First-principles data

monoclinic AgAuCl4 [C2/m] (+4.5% uniaxial strain along [001]) was studied in r²SCAN+D3(BJ), where its E(ε) − E(0) equals 3.858 meV atom⁻¹ and its uniaxial stress (tension positive) equals 1.110 GPa. monoclinic Ba2AgGa2O6 [C2/m] was studied in DFT-r2SCAN, where its atomic volume equals 17.8 Å³ per atom. Within OFR2, monoclinic Lu4GeAsSe2 [P2/m] is found to have a theoretical bandgap energy of 0.00 eV. Within DFT-PBEsol, orthorhombic Li4FeN2 [Immm] (remark: doubtful: this method may have relaxed the cell to another structure than the given one) is found to have a length of lattice vector a of 3.352 Å, a b of 5.110 Å, a c of 9.651 Å, a density of 2.243 g cm⁻³ and an average nearest-neighbor distance of 1.907 Å. orthorhombic CsAlTe2 [Ama2] was studied in DFT-HSE06, where its theoretical lowest direct bandgap equals 3.075 eV. Within DFT-PBEsol, tetragonal Ca3ScPt4 [P4/mmm] is found to have a theoretical bandgap energy of 0.00 eV. Within r²SCAN+D3(BJ), orthorhombic Mo2WSnS8 [Amm2] is found to have an average DOS within approximately ±0.4 eV of the Fermi level of 0.361 states/eV per atom. Within DFT-HSE06, InSbF6 [C2/m] (-1.5% uniaxial strain along [100]) is found to have an effective mass of electrons of 0.52 m₀. orthorhombic Pb7In3O2 [Cmmm] was studied in DFT-PBEsol, where its E_form equals -0.24 eV per atom. tetragonal Ta3Ir4Ti [P4/mmm] was studied in SOGGA, where its average DOS within approximately ±0.2 eV of the Fermi level equals 0.715 states/eV per atom. trigonal Zn2SnPbW2O12 [P-3] was studied in DFT-PBEsol (remark: doubtful), where its hole effective mass (harmonic mean over directions) equals 3.153 m₀. cubic ZrRh2Sn [Fm-3m] (on the lattice of ZrCo2Sn) was studied in WC, where its average DOS within approximately ±0.2 eV of the Fermi level equals 0.856 states/eV per atom and its average Fermi velocity equals 3.012 10⁵ m/s. trigonal NbSi2C3 [P3m1] (at 9 GPa) was studied in DFT-PBEsol, where its theoretical bandgap energy equals 0.00 eV. Cu2ZnGeSTe3 [Amm2] (at 3 GPa) was studied in DFT-r2SCAN, where its maximum first-shell bond length around sulfur equals 2.397 Å and its volume change equals -4.583 %. hexagonal LiS [P63/mmc] (+4.5% biaxial strain in the (0001) plane, other dimensions held) was studied in DFT-PBEsol, where its theoretical lowest direct bandgap equals 1.320 eV. tetragonal CrMnAl2 [P4/mmm] was studied in DFT-PBEsol, where its atomic volume equals 12.9 Å³ per atom. trigonal Ge8SiC7 [P3m1] was studied in GFN1-xTB (tight binding) (remark: doubtful: it relaxed to a cell whose proportions differ from the given one's by over 8%), where its average DOS within approximately ±0.4 eV of the Fermi level equals 0.251 states/eV per atom. Within rVV10, orthorhombic C4H10N2O4 [P212121] (at 2 GPa) is found to have a wavenumber of the lowest-lying optical phonon at the Brillouin zone centre (negative if imaginary) of 53.93 cm^-1. monoclinic RhCo2Cu2Al5 [C2/m] was studied in MACE-MPA-0 (machine-learned potential), where its E_form equals -0.43 eV per atom. Within EAM (force field), tetragonal Mo2Ag2NiAl3 [P4mm] is found to have a bulk modulus B_0 of 96 GPa. Within rSCAN, hexagonal Cu6In2BiSb [P-6m2] is found to have an E_form of 0.18 eV per atom. rhombohedral ordered Ga0.625Al0.375As [R3m] was studied in DFT-r2SCAN, where its effective mass of electrons equals 0.08 m₀. Within DFT-r2SCAN, trigonal SrTiV2O8 [P-3m1] (started as P-3m1) is found to have a theoretical lowest direct bandgap of 2.655 eV. Within DFT-r2SCAN, monoclinic MgCdZn4Se6 [Cm] is found to have an effective mass of electrons of 0.14 m₀.